Calculated properties

rhombohedral Mg3 Y1 (R-3m) by PBE -> formation energy ΔEcp relative to the most competing phases 13 meV/atom, electronic density of states at the Fermi level N(EF) 0.92 per eV per atom
trigonal Ca3 Cl6 P8 Si8 (P312) by r2SCAN+rVV10 -> heat of formation -1.09 eV per atom
tetragonal Fe1 La1 Mn1 P2 (I-4m2) by r²SCAN -> net magnetization 0.00 μB per atom
monoclinic Br1 F1 Se1 (P2₁) by r2SCAN+D4 -> net magnetization 0.00 μB per atom
orthorhombic Ir1 Nb2 Os4 Ta1 (Pmmm) by r²SCAN -> heat of formation -0.27 eV per atom
cubic H6 Ir1 La1 (F-43m) by r²SCAN -> theoretical density 5.94 g/cm^3, formation energy ΔEcp relative to the most competing phases -251 meV/atom, cohesion energy 3.73 eV per atom
hexagonal Mg2Ni (P6222) by PBE -> net magnetization 0.00 μB per atom
monoclinic MnPO₄·6H₂O (Cc) by r2SCAN+U+rVV10 (remark: the magnetic order is undecided) -> maximum on-site magnetic moment 3.41 μB, magnetization 0.25 T
SrLu2PtO5 (P4212) by r2SCAN+rVV10 -> average volume per atom 12.9 A^3/atom
Cs2SnI6 (Fm-3m) by r²SCAN -> theoretical density 4.59 g/cm^3, formation energy ΔEcp relative to the most competing phases -43 meV/atom, cohesion energy 2.43 eV per atom
orthorhombic B1 La3 N4 (Pnma) by r2SCANh -> theoretical minimum vertical gap between the valence and conduction bands 1.29 eV, theoretical density 6.50 g/cm^3, formation energy ΔEcp relative to the most competing phases 9 meV/atom
rhombohedral Cd1 F6 In1 Li1 (R3) by r²SCAN -> heat of formation -2.71 eV per atom
orthorhombic Ir1 Mg1 Zn1 (Pnma) by r²SCAN -> theoretical E_gap 0.00 eV
monoclinic Fe3 Li3 O10 Zn4 (Pm) by r2SCAN+U -> heat of formation -1.83 eV per atom
RbCdGeAs2 (P-1) by HSE06 -> theoretical minimum vertical gap between the valence and conduction bands 1.44 eV
Cr2SeBr3 (Cc) by r2SCAN+rVV10 -> average volume per atom 24.6 A^3/atom
tetragonal Co4 Mn4 N1 (P4/mmm) by r²SCAN (remark: the magnetic order is undecided) -> net magnetization 1.21 μB per atom
orthorhombic Ba2 O7 Se2 (Pmc2₁) by r2SCANh -> theoretical minimum vertical gap between the valence and conduction bands 5.28 eV, theoretical density 4.84 g/cm^3
monoclinic H1 K2 Nb1 O4 (Cm) by HSE06 -> theoretical minimum vertical gap between the valence and conduction bands 3.82 eV
1T-stannic sulfide by r²SCAN -> −ΔE_rxn for O₂ uptake 4.12 eV per molecule, O₂ mass uptake (step 1) 17.5 %
orthorhombic Ca1 F5 K1 Mo1 (Pmmm) by HSE06 -> theoretical E_gap 2.46 eV
orthorhombic I4 Tl1 Y1 (Pbcn) by r²SCAN -> average volume per atom 47.7 A^3/atom
rutile chromium(IV) oxide (P4₂/mnm) by r2SCAN+U -> maximum on-site magnetic moment 1.91 μB, magnetization 0.82 T, Fermi-level spin polarization magnitude 100 %, E(lowest non-FM order) − E(FM) 167 meV per magnetic atom [measured: saturation magnetisation = 0.647 T (298 K)]
triclinic Hf1 Lu1 Nb1 O6 (P-1) by r2SCAN+rVV10 -> net magnetization 0.00 μB per atom
rock-salt lanthanum monotelluride (Fm-3m) by PBEsol -> net magnetization 0.00 μB per atom
hexagonal Cl1 O3 Sr2 Tl1 (P-6m2) by r²SCAN -> theoretical density 5.54 g/cm^3
orthorhombic B6 O23 Si7 (Ima2) by r²SCAN -> theoretical E_gap 6.83 eV
cubic Cd1 Cl1 F1 (P2₁3) by r²SCAN -> average volume per atom 17.9 A^3/atom
SrSiB2N4 (P31c) by r²SCAN -> average volume per atom 10.2 A^3/atom
triclinic Fe3 La3 Na2 O12 (P1) by r2SCAN+U -> average volume per atom 11.8 A^3/atom
tetragonal Ba1 O7 Pr2 Sc2 (P4₂/mnm) by r²SCAN -> average volume per atom 14.4 A^3/atom
orthorhombic F7 K1 Ti2 (Amm2) by r2SCAN+U -> theoretical density 3.62 g/cm^3